Calculations on thermal atomic layer deposition of Mo on Mo(321) from Mo(CO)6 and NH3, with Mo(CO)6 dosed first (doses: 10 Pa for 2 s then 100 Pa for 10 s, with 5 s purges) with a mean-field microkinetic model on r2SCAN+rVV10//rev-vdW-DF2 (worse than guessing on published processes) (remark: this model missed its lab check; every site acts as a step edge in the model; the model has no sink for the precursor's carbon, so any that stays limits growth; saturation is unsure, as dense layers rebuild the surface; unlimited, CVD-like growth from an endless supply of gas, with solid C favoured; the precursor alone deposits more if its residues can form a compound) yield a net Mo growth per cycle (200 °C) of 7.4 atoms/nm² and a net Mo growth per cycle (300 °C) of 500 atoms/nm².